compound & system & method & remark & metal–dielectric conduction band offset (CBO) relative to EF [eV] \\
\hline
TiN-electrode MIM stack, TiN(001)/a-ZrO₂/TiN(001) & interface number 2 & HSE06 & one small model of the interface; this method failed its lab check & 1.02 \\
a-HfO₂ film with TiN(111) top and bottom electrodes and 5.2 × 10¹⁴ extra O atoms/cm² & interface number 2 & LAK & one small model of the interface; the same calculation in HSE06 failed its lab check & 0.64 \\
TiN-electrode MIM stack, TiN(001)/a-Ta₂O₅/TiN(001) & interface number 1 & r2SCAN & one small model of the interface; the same calculation in HSE06 failed its lab check & 0.38 \\
TaN-electrode MIM stack, TaN(001)/a-HfO₂/TaN(001) & interface number 1 & r2SCAN & one small model of the interface; the same calculation in HSE06 failed its lab check & 0.92 \\
amorphous SiO₂ layer between (110)-oriented tungsten electrodes with an added O coverage of 1.8 nm⁻² & interface number 1 & HSE06 & one small model of the interface; this method failed its lab check & 2.82 \\
amorphous SiO₂ layer between (110)-oriented molybdenum electrodes with an added O coverage of 1.8 nm⁻² & interface number 2 & HSE06 & one small model of the interface; this method failed its lab check & 2.90 \\
a-Al₂O₃ film with TaN(001) top and bottom electrodes and 4.8 × 10¹⁴ extra O atoms/cm² & interface number 1 & LAK & one small model of the interface; the same calculation in HSE06 failed its lab check & 1.20 \\
amorphous SiO₂ layer between (0001)-oriented ruthenium electrodes with an added O coverage of 1.1 nm⁻² & interface number 1 & HSE06 & one small model of the interface; run without spin; this method failed its lab check & 3.34 \\
a stack of amorphous SiO2 between TaN(001) electrodes with 4.0 more O per nm² & interface 1 & LAK & one small model of the interface; the same calculation in HSE06 failed its lab check & 2.73 \\
stack of orthorhombic Hf0.5Zr0.5O2 between TiN(111) electrodes & interface number 1 & r2SCAN & one small model of the interface; the same calculation in HSE06 failed its lab check & 0.49 \\
stack of orthorhombic Hf0.5Zr0.5O2 between W(001) electrodes & interface number 1 & r2SCAN & one small model of the interface; the same calculation in HSE06 failed its lab check & 0.76 \\
symmetric W(110)/a-HfO₂/W(110) capacitor structure & interface number 2 & PBEsol & one small model of the interface; the same calculation in HSE06 failed its lab check & 0.95 \\